Calculated properties

When 3R-MoS2 (R3m) (at 1.5 GPa) is calculated with PBE+D3(BJ), the change in volume is -2.696 %.
We ran PBEsol on FeCoSi<sub>4</sub> (R-3m) (under an applied pressure of 5 GPa) and found that its change in volume is -2.440 %.
We ran PBE on ordered In<sub>0.5</sub>Ga<sub>0.5</sub>N (P3m1) (under an applied pressure of 4 GPa) and found that its change in volume is -2.655 %.
We ran PBEsol on In<sub>4</sub>NPAs<sub>2</sub> (P-42m) (under an applied pressure of 0.5 GPa) and found that its change in volume is -0.673 %.
When YNbO<sub>4</sub> (P-4m2) (under an applied pressure of 8 GPa) is calculated with PBE, the change in volume is -4.490 %.
We ran PBEsol on SnSi4C3Ge2 (R3m) (at 3 GPa) and found that its change in volume is -2.492 %.
We ran PBE on Ru2Co2Cu3Al7 (P4mm) (at 9 GPa) and found that its change in volume is -5.157 %.
When Ni<sub>2</sub>Ge (P6<sub>3</sub>/mmc) (under an applied pressure of 20 GPa) is calculated with r2SCAN, the change in volume is -7.990 %.
We ran PBEsol on CrNiSe<sub>2</sub> (P-3m1) (under an applied pressure of 5 GPa) and found that its change in volume is -4.176 %.
We ran rVV10 on GeBi<sub>4</sub>Te<sub>7</sub> (P-3m1) (under an applied pressure of 2 GPa) and found that its change in volume is -4.734 %.
We ran PBE on Hf1 O6 Ru1 Sr2 (No. 123) (pressurized to 2.5 GPa) and found that its change in volume is -1.441 %.
We ran r²SCAN+rVV10 on Ga<sub>4</sub>N<sub>3</sub>Sb (P3m1) (under an applied pressure of 2 GPa) and found that its change in volume is -2.810 %.